When CeZrReOs3 [P-3m1] is calculated with GGA-PBE, the ρ is 15.33 g/cm3, the E_coh is 7.54 eV/atom and the electronic density of states at the Fermi level N(E_F) is 1.29 per eV per atom.

We ran r²SCAN on As2 Co2 Eu1 [I4/mmm, tetragonal] and found that its ρ is 8.29 g/cm3, its formation energy ΔE_cp relative to the most competing phases is -36 meV atom⁻¹, its E_coh is 4.13 eV/atom and its electronic density of states at the Fermi level N(E_F) is 0.52 per eV per atom.